Calculated properties

1. substitutional chlorine impurity (Cl_O) in amorphous InGaZnO<sub>4</sub>, O site originally coordinated by three In (2.06, 2.21, 2.24 Å) and one Zn (2.16 Å): HSE06 (remark: a learned potential made the glass; not checked against measurements; one site in one model; includes a lasting rearrangement of the glass) O-vacancy filling reaction energy vs. ½Cl<sub>2</sub> (q<sub>empty</sub> = 0, q<sub>filled</sub> = +1, E<sub>F</sub> at CBM, favorable below zero) -1.28 eV, O-vacancy filling reaction energy vs. ½Cl<sub>2</sub> (q<sub>empty</sub> = +2, q<sub>filled</sub> = +1, E<sub>F</sub> at CBM, favorable below zero) -2.31 eV
2. N on O's site in amorphous In-Zn oxide (In:Zn = 1:1), at an O site originally bonded to Zn at 1.96 Å, In at 2.09 Å, In at 2.14 Å, Zn at 2.22 Å: HSE06 (remark: a learned potential made the glass; not checked against measurements, and a related check on crystals missed; one site in one model) O-vacancy filling reaction energy vs. ½N<sub>2</sub> (q<sub>empty</sub> = 0, q<sub>filled</sub> = -1, E<sub>F</sub> at CBM, favorable below zero) 1.17 eV, O-vacancy filling reaction energy vs. ½N<sub>2</sub> (q<sub>empty</sub> = +2, q<sub>filled</sub> = -1, E<sub>F</sub> at CBM, favorable below zero) 1.94 eV